Computed values

We ran ωB97M-V//ωB97X-D3(BJ) on the gas-phase dissociative ionization e⁻ + Zr(OMe)3(OSiMe3) → Zr(OMe)3⁺ + OSiMe3 + 2 e⁻ (remark: not checked against measurements) and found that its thermochemical reaction threshold ΔE(0 K) is 11.55 eV.
We ran PBE0-D3(BJ)//ωB97X-D3(BJ) on the gas-phase dissociative ionization e⁻ + TeMe(OtBu) → Te(OtBu) + CH3⁺ + 2 e⁻ (remark: not checked against measurements) and found that its thermochemical reaction threshold ΔE(0 K) is 12.20 eV.
We ran CCSD(T)//ωB97X-D3(BJ) on the gas-phase ion-pair formation e⁻ + Ta(NtBu)(NH2) → Ta(NH2)⁻ + NtBu⁺ (rearranged) + e⁻ (remark: not checked against measurements; spin-contaminated) and found that its thermochemical reaction threshold ΔE(0 K) is 11.96 eV.
When the gas-phase ion-pair formation e⁻ + AsPhCl2 → AsPhCl⁺ + Cl⁻ + e⁻ is calculated with CCSD(T)//ωB97X-D3(BJ) (remark: not checked against measurements), the thermochemical reaction threshold ΔE(0 K) is 7.20 eV.
We ran ωB97M-V//ωB97X-D3(BJ) on the gas-phase dissociative electron attachment e⁻ + TiCl3(dmae) → TiCl3⁻ + dmae (dmae: 2-dimethylaminoethoxo) (remark: not checked against measurements) and found that its thermochemical reaction threshold ΔE(0 K) is 2.06 eV.
We ran ωB97M-V//ωB97X-D3(BJ) on the NiPr₂⁺ (rearranged structure) + AsH₂⁻ ion-pair channel of electron collisions with AsH₂(NiPr₂) in the gas phase (remark: not checked against measurements) and found that its thermochemical reaction threshold ΔE(0 K) is 5.56 eV.
We ran B2GP-PLYP-D3(BJ)//ωB97X-D3(BJ) on the gas-phase dissociative ionization e⁻ + Mg(NH2)(NHtBu) → Mg(NH2) + NHtBu⁺ (rearranged) + 2 e⁻ (remark: not checked against measurements) and found that its thermochemical reaction threshold ΔE(0 K) is 8.24 eV.
When the gas-phase dissociative electron attachment e⁻ + NbCl4(OiPr) → NbCl4⁻ + OiPr is calculated with r²SCAN-D4//ωB97X-D3(BJ) (remark: not checked against measurements), the thermochemical reaction threshold ΔE(0 K) is 1.01 eV.
When the gas-phase ion-pair formation e⁻ + GeCl(NMe2) → GeCl⁻ + NMe2⁺ (rearranged) + e⁻ is calculated with CCSD(T)//ωB97X-D3(BJ) (remark: not checked against measurements), the thermochemical reaction threshold ΔE(0 K) is 7.86 eV.
When the gas-phase ion-pair formation e⁻ + Ti(NMe2)3(SMe) → Ti(NMe2)2(SMe)⁻ + NMe2⁺ (rearranged) + e⁻ is calculated with PBE0-D3(BJ)//ωB97X-D3(BJ) (remark: not checked against measurements), the thermochemical reaction threshold ΔE(0 K) is 8.62 eV.
We ran ωB97M-V//ωB97X-D3(BJ) on the gas-phase dissociative ionization e⁻ + Pt(CO)3(SMe2) → Pt(CO)2(SMe2)⁺ + CO + 2 e⁻ (remark: not checked against measurements) and found that its thermochemical reaction threshold ΔE(0 K) is 7.93 eV.
When the process e⁻ + Ru(PF₃)₅ → Ru(PF₃)₄⁻ + PF₃ (DEA, gas phase) is calculated with r²SCAN-D4//ωB97X-D3(BJ) (remark: not checked against measurements), the thermochemical reaction threshold ΔE(0 K) is -1.05 eV.